Calculations on Sc5Rh4Au in P4/mmm with DFT-r2SCAN yield a states at the Fermi level of 0.35 per eV per atom.

With DFT-r2SCAN, we obtain for Hf4AlGe in P4/mcc a states at the Fermi level of 0.62 per eV per atom.